Computed values

Task: estimate the HSE result for the B-P pair (B_Ga–P_N) in wurtzite GaN (charge +1, spin 1/2, about Cs symmetry, nucleus: Ga with 4 N at 1.93 to 2.00 Å, 4.37 Å from the atom with the most spin, mean of 2 alike) (remark: this charge is never the stable one).
Answer: ⁶⁹Ga quadrupole coupling constant 12.2 MHz, ηQ 0.72, net unpaired spin inside the atomic Voronoi polyhedron 0.002 electrons, PAW-sphere s spin population of the atom -0.001 electrons, p contribution to the site's PAW-sphere spin magnetisation 0.002 electrons and d-projected spin magnetization within the atom's PAW sphere 0.002 electrons

Q: What does PBEsol on HSE06 geometries give for W substituting for Ga in β-Ga₂O₃ (C2/m, no. 12) (charge +1, spin 1, on the Ga site with 6 O at a mean 2.00 Å, about C1 symmetry, nucleus: Ga with 4 O at 1.82 to 1.86 Å, 3.41 Å from the atom with the most spin)?
A: The ⁶⁹Ga quadrupole coupling constant is -22.4 MHz and the net unpaired spin inside the atomic Voronoi polyhedron is 0.011 electrons.